Computed values

According to r2SCAN+rVV10, Nb4SiC3 (space group P63/mmc) has a shear modulus G of 138 GPa and a Young's modulus of elasticity of 351 GPa.

At the r2SCAN+rVV10 level, ordered InSb0.75P0.25 (space group Pmm2, orthorhombic) shows a net magnetization of 0.00 μB per atom.

At the DFT-r2SCAN level, Y2MgAg3 (space group P-3m1, trigonal) shows an electrical resistivity due to phonon scattering at room temperature in the direction of highest conductivity (r²SCAN plus any spin-orbit coupling correction) of 49.83 micro-ohm cm.

At the DFT-r2SCAN level, the (132) facet of Zr3GeO (space group Cmcm, orthorhombic) shows a WF of 3.45 eV.

According to DFT-r2SCAN, VPd12 (space group Im-3, cubic) has a net magnetization of 0.00 μB per atom.

According to r2SCAN+U, calcite-type VBO3 (remark: without LO-TO splitting) has a top zone-centre optical mode of 1214 cm^-1.

According to AMSET without the carriers' screening of phonons (r2SCAN's bands fitted to HSE06's, with spin-orbit coupling), Tl2Hg3Te4 (space group C2/c, monoclinic) has a relative contribution of polar optical phonons to electron scattering in the pure crystal at 600 K of 94 %, a ratio of the maximum n-type power factor along the best axis to the worst-axis power factor at the same carrier concentration (AMSET, 600 K) of 2.5, a maximum n-type power factor along the best axis at 600 K (AMSET) of 19.9 μW/(cm K²), an n-type electrical conductivity from AMSET at a carrier density of 10¹⁹ cm⁻³ and T = 600 K of 35 S/cm and an AMSET-calculated mobility at 600 K for an electron concentration of 10¹⁹ cm⁻³ of 22 cm²/Vs.

According to a calculation of effective masses (r2SCAN on HSE06's structure, without spin-orbit coupling), zircon-type TiSiO4 has an electron density-of-states effective mass of 17.22 m_e, a hole DOS mass of 2.16 m_e, a direction-averaged hole mass of 1.95 m_e, a minimum interband spacing to the next-higher band over near-edge electron states of 0.00 eV, a smallest principal value of the conduction-band effective mass tensor of 4.72 m_e and a largest principal value of the conduction-band effective mass tensor of 7.90 m_e.

At the time-dependent LDA level, Y2Ir2O7 (space group Fd-3m, cubic) shows a TDDFT principal electron energy-loss peak position of 35.4 eV.

At the DFT-PBEsol level, ScFe10Si2 (space group C2/m, monoclinic) shows an electron-phonon resistivity at room temperature along the direction of highest conductivity of 71.48 micro-ohm cm, an average transport spin polarization P (phonon scattering only) of 49 %, an absolute value of the average spin polarisation of the phonon-limited current of 49 % and a max. current spin polarization P_max over all directions (e–ph scattering only) of 63 %.

According to AMSET without the carriers' screening of phonons (r2SCAN's bands fitted to HSE06's, with spin-orbit coupling), Cd2ZnTe3 (space group Cc, monoclinic) has a polar optical phonon (POP) fraction of intrinsic hole scattering at 900 K of 91 %, an AMSET p-type PF_best/PF_worst at 900 K and the optimal doping for the best axis of 1.1, an AMSET best-axis power factor S²σ at optimal hole doping at 900 K of 15.3 μW/(cm K²), a σ (p = 10¹⁹ cm⁻³, 900 K, AMSET) of 25 S/cm and a hole mobility at p = 10¹⁹ cm⁻³ and 900 K (AMSET) of 15 cm²/Vs.

At the DD-RSH-CAM level, PrGaO3 (space group R-3c, rhombohedral) (remark: 4f levels left out) shows a calculated band-gap energy of 6.71 eV.

In experiments on CuGaTe2 (I-42d), the formation enthalpy is -0.4358 eV/atom. According to DFT-HSE06, chalcopyrite CuGaTe2 (space group I-42d, tetragonal) has a ΔEf of -0.43 eV/atom.

At the DFT-r2SCAN level, the (10-1) facet of Na2NbF7 (space group C2/c, monoclinic) shows a surface formation energy of 0.25 J/m².

At the r2SCAN+rVV10 level, the (210) surface of K2WSe4 (space group Pnma) shows a surface formation energy of 0.25 J/m².

According to phonons alone in r2SCAN, at 300 K, Zr6N (space group P-31m, trigonal) has an electronic mean free path ℓ at room temperature from r²SCAN, with any spin–orbit coupling correction included of 3.5 nm and a phonon-limited electrical resistivity at room temperature (r2SCAN, including any spin-orbit correction) of 89.88 micro-ohm cm.